Computed values

1. Mg2Pd (I4/mmm, #139): r²SCAN mass density 4.83 g/cm^3, energy above the lowest-energy combination of other phases 14 meV atom⁻¹, cohesive energy 3.02 eV atom⁻¹, electronic density of states at the Fermi level N(EF) 0.33 per eV per atom
2. GaSbO4 (P-42_1m, #113): HSE06 calculated energy band gap 3.1 eV
3. K4P3H7 (R3, #146): r²SCAN mean atomic volume 22 Å³/atom
4. Cs2K2CdP2 (R-3m, #166), element: K: r²SCAN+rVV10, harmonic r2SCAN frequency of the lowest optical mode at Γ (negative values denote imaginary frequencies) 36 1/cm, highest optical phonon frequency at the Gamma point calculated with r2SCAN without LO/TO splitting 347 1/cm, softest cell-doubling zone-boundary phonon in r2SCAN (imaginary frequencies given as negative) 13 1/cm, frequency of the most unstable phonon mode from r2SCAN (negative, or 0 if all modes are stable) 0 1/cm, maximum phonon energy ħω_max (r²SCAN) 378 1/cm, centre of gravity of the r²SCAN vibrational density of states 107 1/cm
5. LiBiS2 (I4_1/amd, #141): r²SCAN heat of formation -0.8 eV atom⁻¹
6. Rb2AgScF6 (R-3, #148): r²SCAN+rVV10 mass density 4.35 g/cm^3, energy above the lowest-energy combination of other phases 2 meV atom⁻¹, cohesive energy 4.66 eV atom⁻¹
7. BiI2Br (Pnma, #62): r²SCAN+D4 mean atomic volume 41 Å³/atom
8. KNb4O5F (P4/mmm, #123): r²SCAN mass density 5.83 g/cm^3, energy above the lowest-energy combination of other phases -25 meV atom⁻¹, cohesive energy 6.33 eV atom⁻¹, electronic density of states at the Fermi level N(EF) 0.18 per eV per atom
9. LaCBr (C2/m): r²SCAN, from the Fermi surface ⟨ωp⟩ 2.96 eV
10. BaScO(BO3) (P-6, #174): r²SCAN net magnetic moment μ 0.0 μB/atom
11. Cu2ZnSiS4 (Pmn21), temperature: 300, bands: hse06, carriers: holes, doping: 19: derived from HSE06 and from r²SCAN's bands fitted to HSE06's (with spin-orbit coupling) calculated band gap including spin-orbit coupling 2.64 eV; vs measured: band gap 3.25 eV (orthorhombic, wurtzite-derived)
12. LiSrSnGe (Cmcm, #63): r²SCAN heat of formation -0.6 eV atom⁻¹
13. Ga4GeS4 (I-4): r²SCAN+rVV10 mass density 4.06 g/cm^3, energy above the lowest-energy combination of other phases 29 meV atom⁻¹, cohesive energy 3.83 eV atom⁻¹
14. Li2GaAlO4 (P2/m, #10): a calculation of effective masses (r²SCAN on HSE06's structure, without spin-orbit coupling) hole effective mass in the lightest direction 1.42 m₀, effective hole mass mh* along the direction of largest mass 4.52 m₀, splitting between the top two valence bands at the VBM 0.12 eV, minimum CB to CB+1 separation ΔE_min around the CBM 2.56 eV, closest approach in energy of the top valence band to the next lower band around the VBM 0.02 eV
15. CaNi2B2 (I4/mmm, #139): r²SCAN+rVV10 mass density 4.89 g/cm^3, energy above the lowest-energy combination of other phases 118 meV atom⁻¹, cohesive energy 5.22 eV atom⁻¹, electronic density of states at the Fermi level N(EF) 0.40 per eV per atom
16. La2NBrCl2 (C2/c, #15): r²SCAN heat of formation -2.4 eV atom⁻¹